{"formula": "MnF3", "sg": "Pm-3m", "xc": "DFT (PBEsol)", "elastic stiffness constant C44 [GPa]": 25.26, "maximum site-projected spin moment [Bohr magnetons]": 3.706, "ν (Hill average)": 0.314, "longitudinal sound speed in the polycrystalline material [km s⁻¹]": 7.375, "vt (polycrystal) [km s⁻¹]": 3.841, "Debye temperature (elastic) [K]": 531.6, "experiment": "MnF3 (monoclinic, C2/c): ordered moment 4 μB (for Mn, neutron diffraction)"}
{"formula": "SnSi7", "sg": "P-4m2", "xc": "PET-OMAD-S (machine-learned potential)", "elastic stiffness constant C44 [GPa]": 47.81, "ν (Hill average)": 0.285, "empirically estimated Vickers hardness [GPa]": 5.995, "longitudinal sound speed in the polycrystalline material [km s⁻¹]": 6.594, "vt (polycrystal) [km s⁻¹]": 3.618, "Debye temperature (elastic) [K]": 431.3}
{"formula": "Co1 Cu1 Sn4", "sg": "I422", "xc": "PET-OMat-S (machine-learned potential)", "elastic stiffness constant C44 [GPa]": 28.19, "ν (Hill average)": 0.287, "longitudinal sound speed in the polycrystalline material [km s⁻¹]": 3.714, "vt (polycrystal) [km s⁻¹]": 2.031, "Debye temperature (elastic) [K]": 248.9}
{"formula": "Cu1 Ir1 O4", "sg": "I41md", "xc": "PET-OMat-S (machine-learned potential)", "elastic stiffness constant C44 [GPa]": 47.73, "ν (Hill average)": 0.357, "longitudinal sound speed in the polycrystalline material [km s⁻¹]": 5.597, "vt (polycrystal) [km s⁻¹]": 2.640, "Debye temperature (elastic) [K]": 403.1}
{"formula": "Ir4Cu", "sg": "I4/m", "xc": "MACE-MPA-0 (machine-learned potential)", "elastic stiffness constant C44 [GPa]": 165.5, "ν (Hill average)": 0.320, "longitudinal sound speed in the polycrystalline material [km s⁻¹]": 5.164, "vt (polycrystal) [km s⁻¹]": 2.655, "Debye temperature (elastic) [K]": 367.7}
{"formula": "Al2 Li1", "sg": "Fm-3m", "xc": "DFT-LDA", "elastic stiffness constant C44 [GPa]": 23.82, "ν (Hill average)": 0.325, "longitudinal sound speed in the polycrystalline material [km s⁻¹]": 6.161, "vt (polycrystal) [km s⁻¹]": 3.138, "Debye temperature (elastic) [K]": 408.1}
{"formula": "Sc2 Se1 Te1", "sg": "P4/mmm", "xc": "PET-OMAD-S (machine-learned potential)", "elastic stiffness constant C44 [GPa]": 19.37, "ν (Hill average)": 0.297, "longitudinal sound speed in the polycrystalline material [km s⁻¹]": 4.834, "vt (polycrystal) [km s⁻¹]": 2.597, "Debye temperature (elastic) [K]": 307.5}
{"formula": "Fe2AsTe", "sg": "P63/mmc", "xc": "MACE-MPA-0 (machine-learned potential)", "elastic stiffness constant C44 [GPa]": 25.44, "ν (Hill average)": 0.316, "longitudinal sound speed in the polycrystalline material [km s⁻¹]": 2.990, "vt (polycrystal) [km s⁻¹]": 1.550, "Debye temperature (elastic) [K]": 203.2}
{"formula": "Ce2 Cu1 O4", "sg": "I4/mmm", "xc": "MACE-MPA-0 (machine-learned potential)", "elastic stiffness constant C44 [GPa]": 33.72, "ν (Hill average)": 0.325, "longitudinal sound speed in the polycrystalline material [km s⁻¹]": 5.457, "vt (polycrystal) [km s⁻¹]": 2.776, "Debye temperature (elastic) [K]": 389.7}
{"formula": "Al5 As4 Bi3 Ga2", "sg": "R3m", "case": "on the lattice of Ga2Al5P4Bi3", "xc": "PET-OMAD-S (machine-learned potential)", "elastic stiffness constant C44 [GPa]": 20.44, "ν (Hill average)": 0.349, "longitudinal sound speed in the polycrystalline material [km s⁻¹]": 4.209, "vt (polycrystal) [km s⁻¹]": 2.028, "Debye temperature (elastic) [K]": 233.2}
{"formula": "Cr1 Hg5 Ni2 O8", "sg": "P4/mmm", "xc": "DFT (PBEsol)", "remark": "doubtful: it relaxed to a cell whose proportions differ from the given one's by over 8%", "elastic stiffness constant C44 [GPa]": -65.68, "maximum site-projected spin moment [Bohr magnetons]": 2.328}
{"formula": "Al1 Pd1 Pt2", "sg": "P4/mmm", "xc": "SevenNet-0 (machine-learned potential)", "elastic stiffness constant C44 [GPa]": 59.47, "ν (Hill average)": 0.383, "longitudinal sound speed in the polycrystalline material [km s⁻¹]": 4.183, "vt (polycrystal) [km s⁻¹]": 1.823, "Debye temperature (elastic) [K]": 248.1}
{"formula": "Cu4 Lu1 Y1 Zr6", "sg": "I4mm", "xc": "MACE-MPA-0 (machine-learned potential)", "elastic stiffness constant C44 [GPa]": 54.32, "ν (Hill average)": 0.292, "longitudinal sound speed in the polycrystalline material [km s⁻¹]": 4.419, "vt (polycrystal) [km s⁻¹]": 2.396, "Debye temperature (elastic) [K]": 290.4}
{"formula": "C1 Co1 Fe2 Sc1", "sg": "P4/mmm", "xc": "DFT (PBEsol)", "remark": "doubtful: the cell is unstable against strain in DFT", "elastic stiffness constant C44 [GPa]": 111.3, "ν (Hill average)": 0.239, "longitudinal sound speed in the polycrystalline material [km s⁻¹]": 7.344, "vt (polycrystal) [km s⁻¹]": 4.303, "Debye temperature (elastic) [K]": 645.1}
{"formula": "Au1 Pd6 Pt1", "sg": "P4/mmm", "xc": "PET-MAD-S 1.6 (machine-learned potential)", "elastic stiffness constant C44 [GPa]": 55.89, "ν (Hill average)": 0.392, "longitudinal sound speed in the polycrystalline material [km s⁻¹]": 3.974, "vt (polycrystal) [km s⁻¹]": 1.673, "Debye temperature (elastic) [K]": 226.7}
{"formula": "MnS", "sg": "Fm-3m", "xc": "r2SCAN meta-GGA", "remark": "not the ground state", "elastic stiffness constant C44 [GPa]": 46.13, "maximum site-projected spin moment [Bohr magnetons]": 4.458, "ν (Hill average)": 0.260, "longitudinal sound speed in the polycrystalline material [km s⁻¹]": 5.805, "vt (polycrystal) [km s⁻¹]": 3.307, "Debye temperature (elastic) [K]": 419.2, "experiment": "C44 52 GPa (NaCl structure), ordered moment 5 μB (α, for Mn, 4.2 K), Debye temperature 318 K (diffraction, neutral-atom scattering factors, X-ray Debye-Waller factors)"}
{"formula": "BaPdP", "sg": "P63/mmc", "xc": "MACE-MPA-0 (machine-learned potential)", "elastic stiffness constant C44 [GPa]": 24.78, "ν (Hill average)": 0.320, "longitudinal sound speed in the polycrystalline material [km s⁻¹]": 4.083, "vt (polycrystal) [km s⁻¹]": 2.102, "Debye temperature (elastic) [K]": 241.2}
{"formula": "Fe2 Mn3 Ni2 Rh1", "sg": "R3m", "xc": "PET-OMat-S (machine-learned potential)", "elastic stiffness constant C44 [GPa]": 74.06, "ν (Hill average)": 0.201, "longitudinal sound speed in the polycrystalline material [km s⁻¹]": 5.099, "vt (polycrystal) [km s⁻¹]": 3.121, "Debye temperature (elastic) [K]": 454.5}
{"formula": "Cd3MnTe4", "sg": "R3m", "xc": "SevenNet-l3i5 (machine-learned potential)", "elastic stiffness constant C44 [GPa]": 10.55, "ν (Hill average)": 0.356, "longitudinal sound speed in the polycrystalline material [km s⁻¹]": 3.146, "vt (polycrystal) [km s⁻¹]": 1.488, "Debye temperature (elastic) [K]": 152.0}
{"formula": "Ag1 Li3 Lu4 Se8", "sg": "P-3m1", "xc": "PET-OMat-S (machine-learned potential)", "elastic stiffness constant C44 [GPa]": 12.94, "ν (Hill average)": 0.293, "longitudinal sound speed in the polycrystalline material [km s⁻¹]": 3.353, "vt (polycrystal) [km s⁻¹]": 1.813, "Debye temperature (elastic) [K]": 212.2}
{"formula": "Nb2 W5", "sg": "R-3m", "xc": "MACE-MPA-0 (machine-learned potential)", "elastic stiffness constant C44 [GPa]": 145.3, "ν (Hill average)": 0.331, "longitudinal sound speed in the polycrystalline material [km s⁻¹]": 5.559, "vt (polycrystal) [km s⁻¹]": 2.792, "Debye temperature (elastic) [K]": 365.4}
{"formula": "Cu1 In1 Sn6", "sg": "R-3", "xc": "SevenNet-l3i5 (machine-learned potential)", "remark": "doubtful: it relaxed to a cell whose proportions differ from the given one's by over 8%", "elastic stiffness constant C44 [GPa]": 4.68, "ν (Hill average)": 0.442, "longitudinal sound speed in the polycrystalline material [km s⁻¹]": 2.663, "vt (polycrystal) [km s⁻¹]": 0.861, "Debye temperature (elastic) [K]": 98.00}
{"formula": "As4 In2 Pb1 Zn1", "sg": "I-42m", "xc": "r2SCAN meta-GGA", "remark": "doubtful: differences from other cells or methods may come from unequal k-meshes, smearings or other settings", "elastic stiffness constant C44 [GPa]": 38.95}
{"formula": "Lu2SnSe", "sg": "R-3m", "xc": "PET-OMat-S (machine-learned potential)", "elastic stiffness constant C44 [GPa]": 49.83, "ν (Hill average)": 0.340, "longitudinal sound speed in the polycrystalline material [km s⁻¹]": 3.252, "vt (polycrystal) [km s⁻¹]": 1.603, "Debye temperature (elastic) [K]": 181.4}
{"formula": "Hg1 Pb4 Se5", "sg": "I4/mmm", "xc": "GFN1-xTB (tight binding)", "elastic stiffness constant C44 [GPa]": 14.01, "ν (Hill average)": 0.299}
{"formula": "LaMnAl6", "sg": "P4/mmm", "xc": "MACE-MPA-0 (machine-learned potential)", "elastic stiffness constant C44 [GPa]": 38.29, "ν (Hill average)": 0.280, "longitudinal sound speed in the polycrystalline material [km s⁻¹]": 5.864, "vt (polycrystal) [km s⁻¹]": 3.243, "Debye temperature (elastic) [K]": 400.0}
{"formula": "Al4 Rh1 Ru2", "sg": "R-3m", "xc": "MACE-MPA-0 (machine-learned potential)", "elastic stiffness constant C44 [GPa]": 41.34, "ν (Hill average)": 0.322, "longitudinal sound speed in the polycrystalline material [km s⁻¹]": 6.161, "vt (polycrystal) [km s⁻¹]": 3.157, "Debye temperature (elastic) [K]": 427.8}
{"formula": "Ag1 Co2 Cu1", "sg": "P4mm", "xc": "PET-OMat-S (machine-learned potential)", "elastic stiffness constant C44 [GPa]": 72.12, "ν (Hill average)": 0.332, "longitudinal sound speed in the polycrystalline material [km s⁻¹]": 4.688, "vt (polycrystal) [km s⁻¹]": 2.350, "Debye temperature (elastic) [K]": 334.8}
{"formula": "Cl6 Fe1 K1 Lu1", "sg": "P312", "xc": "SevenNet-l3i5 (machine-learned potential)", "elastic stiffness constant C44 [GPa]": 6.71, "ν (Hill average)": 0.354, "longitudinal sound speed in the polycrystalline material [km s⁻¹]": 2.976, "vt (polycrystal) [km s⁻¹]": 1.415, "Debye temperature (elastic) [K]": 154.4}
{"formula": "Mo1 Nb2 Ni1", "sg": "P4/mmm", "xc": "PET-OMat-S (machine-learned potential)", "elastic stiffness constant C44 [GPa]": 42.91, "ν (Hill average)": 0.369, "longitudinal sound speed in the polycrystalline material [km s⁻¹]": 5.417, "vt (polycrystal) [km s⁻¹]": 2.467, "Debye temperature (elastic) [K]": 329.7}
{"formula": "Al1 Co2 Cu1", "sg": "P4/mmm", "xc": "r2SCAN meta-GGA", "remark": "doubtful", "elastic stiffness constant C44 [GPa]": 140.3, "ν (Hill average)": 0.365, "longitudinal sound speed in the polycrystalline material [km s⁻¹]": 5.593, "vt (polycrystal) [km s⁻¹]": 2.578, "Debye temperature (elastic) [K]": 384.0}
{"formula": "Mg3 Pd2 Ru1 Si3", "sg": "P-62m", "xc": "PET-OMAD-S (machine-learned potential)", "elastic stiffness constant C44 [GPa]": 71.54, "ν (Hill average)": 0.310, "longitudinal sound speed in the polycrystalline material [km s⁻¹]": 5.873, "vt (polycrystal) [km s⁻¹]": 3.079, "Debye temperature (elastic) [K]": 416.7}